Q: What does HSE06 give for Y3Au2Ga in P4/mmm?
A: The V/N is 23.1 Å3/atom.

Q: What does EAM (force field) give for Ag$_6$Co$_2$TiZr$_7$ in I4mm, No. 107?
A: The V/N is 18.9 Å3/atom.

Task: estimate the r2SCAN result for Pd$_2$BaSb$_2$ in P4/nmm, No. 129.
Answer: V/N 24.6 Å3/atom

Task: estimate the r2SCAN result for PbSn$_2$Pd$_9$ in P$\bar{3}$m1, No. 164.
Answer: V/N 16.4 Å3/atom

Q: What does MACE-MPA-0 (machine-learned potential) give for Ag$_2$AuS$_2$ in I4/mmm, No. 139?
A: The V/N is 21.8 Å3/atom.

Task: estimate the r2SCAN result for Tl$_2$CaBr$_4$ in C2/m, No. 12.
Answer: V/N 34.7 Å3/atom

Q: What does PBEsol give for Co$_4$Mn$_8$Si$_3$Ge in P$\bar{4}$3m, No. 215?
A: The V/N is 10.8 Å3/atom.

Q: What does LDA give for Al$_5$InSb$_2$As$_4$ in Pm, No. 6?
A: The V/N is 25.1 Å3/atom.

Q: What does HSE06+D3 give for Sr$_2$SeI$_2$ in C2/m, No. 12?
A: The V/N is 39.5 Å3/atom.

Task: estimate the MACE-MPA-0 (machine-learned potential) result for antiperovskite Co$_3$InN.
Answer: V/N 11.3 Å3/atom

Task: estimate the MACE-MPA-0 (machine-learned potential) result for TaScO$_4$ in Pmn2$_1$, No. 31.
Answer: V/N 19.9 Å3/atom

Task: estimate the HSE06 result for TlK$_2$Br$_3$ in Immm, No. 71.
Answer: V/N 37.6 Å3/atom